Computed values

* Ti2CoZn (P4/mmm), (110) surface, 4.2 Å film: SOGGA WF 4.2 eV
* (010) NiSbAs surface (Pmn21, orthorhombic), 9.8 Å film: DFT (LDA) WF 4.6 eV
* (110) PtZnIn surface (F-43m, cubic), 8.7 Å film: TM WF 4.3 eV
* ZrNi2Ga, slab cut parallel to the (110) plane, about 8 Å thick, with Al for the outermost Ga: hybrid DFT (HSE06) WF 3.8 eV
* (001) CeTiGe surface (P4/nmm, tetragonal), 15.5 Å film: DFT (PBEsol) WF 2.4 eV
* (101) ZrTiAg surface (P4/nmm, tetragonal), 9.7 Å film: r2SCAN+D3(BJ)-ATM WF 3.8 eV
* (110) Ir3Ni surface (P4/mmm, tetragonal), 5.7 Å film: vdW-DF-cx WF 5.2 eV
* (11-20) Si4C surface (R-3m, rhombohedral), 3.5 Å film: hybrid DFT (HSE06) WF 4.7 eV